DFT results

Within r2SCAN with HSE06 band edges, Ni on Mg's site in Bi2MgO4 (C2/m) (in the growth that favours it most) is found to have a defect formation energy E^f for a mid-gap Fermi level of 0.16 eV.
A La-for-Ba substitution in Ba<sub>2</sub>SrWO<sub>6</sub> (R-3, No. 148) (in the growth that favours it most) was studied in r2SCAN with HSE06 band edges (remark: further charges may be stable), where its defect formation energy E^f for a mid-gap Fermi level equals -0.76 eV.
Within r2SCAN+rVV10 with HSE06 band edges, the Bi self-interstitial in α-NaFeO2-type KBiS<sub>2</sub> (in the growth that favours it most) (remark: further charges may be stable) is found to have a defect formation energy E^f for a mid-gap Fermi level of 2.09 eV.
Within r2SCAN with HSE06 band edges, Al on Ge's site in GeAt4O12 (P-1) (in equilibrium with the phases into which the crystal would decompose) is found to have a defect formation energy E^f for a mid-gap Fermi level of 0.04 eV.
A Nb-for-W substitution in La<sub>6</sub>WO<sub>12</sub> (R-3, No. 148) (in the growth that favours it most) was studied in r2SCAN with HSE06 band edges, where its defect formation energy E^f for a mid-gap Fermi level equals -0.22 eV.
Nb on Ti's site in LiTiF5 (C2/c) (in the growth that favours it most) was studied in r2SCAN with HSE06 band edges (remark: further charges may be stable), where its defect formation energy E^f for a mid-gap Fermi level equals -1.08 eV.
Gd on Sr's site in Sr2AlGeP (P21/m) (site 2e at 0.23 0.25 0.96, in the growth that favours it most) was studied in r2SCAN+rVV10 with HSE06 band edges (remark: further charges may be stable), where its defect formation energy E^f for a mid-gap Fermi level equals 0.57 eV.
A Nb-for-U substitution in K<sub>2</sub>UO<sub>4</sub> (I4/mmm, No. 139) (in the growth that favours it most) was studied in r2SCAN with HSE06 band edges, where its defect formation energy E^f for a mid-gap Fermi level equals 0.98 eV.